[r²SCAN] cubic WIrGa in #216, (2 1 0)-oriented surface: surface energy = 2.51 J/m²
[r²SCAN+rVV10] rhombohedral SrLa₂Si₂O₈ in #166: net magnetic moment = 0.00 μB per atom
[Meep, on r²SCAN] orthorhombic Sc₂HfPt₃ in #63: contrast of the mask's dense lines = 93.3 %, mask's difference in best focus between two pitches = 8.7 nm
[r²SCAN] tetragonal HgSn₂Ge₄SiAs₂ in #119: density = 5.80 g/cm³, cohesive energy = 3.26 eV/atom, states at Fermi level = 0.045 per eV per atom